Simulation summary

Ta2NbSi3C6 (P3m1, no. 156), nitrogen on the carbon site (site 6 of 6), site fraction 1/24
functional: HSE06
density of states N(E) averaged over approximately EF ± 0.4 eV: 0.094 states/eV per atom

TiTa5Al2C4 (P-3m1, no. 164)
functional: r2SCAN+SOC
density of states N(E) averaged over approximately EF ± 0.4 eV: 0.232 states/eV per atom

Fe2CoSnN (P4/mmm, no. 123), neutral missing iron atom, supercell of 30 atoms
functional: SOGGA11
density of states N(E) averaged over approximately EF ± 0.4 eV: 0.994 states/eV per atom
spin polarisation of the electronic states near the Fermi level: -8.78 %
total magnetic moment per cell: 14.49 Bohr magnetons
largest local magnetic moment (spin contribution): 1.308 Bohr magnetons

delta-MoN (P6_3mc, no. 186), manganese on the molybdenum site (site 1 of 2), site fraction 1/16
functional: rMS-RPBEl
density of states N(E) averaged over approximately EF ± 0.4 eV: 0.390 states/eV per atom

IrRhNi2 (I-4m2, no. 119), platinum on the iridium site, site fraction 1/9
functional: HSE06
density of states N(E) averaged over approximately EF ± 0.4 eV: 0.777 states/eV per atom

CoWP2 (P6_3/mmc, no. 194), copper on the cobalt site, site fraction 1/8
functional: SCAN
density of states N(E) averaged over approximately EF ± 0.4 eV: 0.352 states/eV per atom

Ti2NbCo2Al3 (Pmm2, no. 25)
functional: PBEsol
density of states N(E) averaged over approximately EF ± 0.4 eV: 0.926 states/eV per atom
spin polarisation of the electronic states near the Fermi level: 5.97 %
largest local magnetic moment (spin contribution): 0.546 Bohr magnetons

BaAg2Bi2 (P-1, no. 2), indium on the silver site (6-fold site), site fraction 1/12
functional: r2SCAN
density of states N(E) averaged over approximately EF ± 0.4 eV: 0.232 states/eV per atom